* carbon [Fd3̄m], boron–sulfur defect pair (B_C–S_C), charge 0, spin 1/2, about Cs symmetry, nucleus: C with 3 C at 1.52 to 1.54 Å and 1 B at 1.55 Å, 2.53 Å from the atom with the most spin: r²SCAN on HSE06 geometries (remark: in a test radical the isotropic part was over 25% off the all-electron value) A_iso(¹³C) 22.8 MHz, axial component b of the carbon-13 hyperfine tensor (A∥ = a + 2b) 1.52 MHz
* 4H-silicon carbide [P6₃mc], magnesium replacing silicon complexed with vanadium replacing silicon, 4H polytype, charge +1, spin 1, on the hexagonal site of Si and the quasi-cubic site of Si, about Cs symmetry, nucleus: C with 3 Si at 1.84 to 1.86 Å and 1 Mg at 2.13 Å, with the most spin, mean of 2 alike: r²SCAN on HSE06 geometries (remark: in a test radical the isotropic part was over 25% off the all-electron value) A_iso(¹³C) 29.7 MHz, axial component b of the carbon-13 hyperfine tensor (A∥ = a + 2b) 20.1 MHz